Calculated properties

compound, case, functional, remark, result
Mo self-diffusion along the Σ19 (116)[1-10] symmetric tilt grain boundary in bcc Mo, -, RPBE, the same calculation in r2SCAN missed its lab check, Em^vac along [11̄0] for Mo 0.56 eV; Em^vac along [331̄] for Mo 1.90 eV; Em of the Mo self-interstitial along [11̄0] 0.77 eV
Mo self-diffusion along the coincidence interface of Mo(110) with Si-terminated 3C-SiC(111), "domain-matched at 6:5 surface unit cells, 19.5° twist, SiC carrying strains of 2.3% and 0.2%", DFT-r2SCAN, this method missed its lab check; an idealized interface, Em^vac along [1̄11] for Mo 1.57 eV; Em^vac along [11̄2] for Mo 1.99 eV; Em of the Mo self-interstitial along [1̄11] 0.42 eV; Em of the Mo self-interstitial along [11̄2] 0.57 eV